Computed values

RuIrO4 (space group No. 65), -0.8% biaxial strain in the (010) plane by MACE-MPA-0 (machine-learned potential) → average volume per atom 10.9 Å³ per atom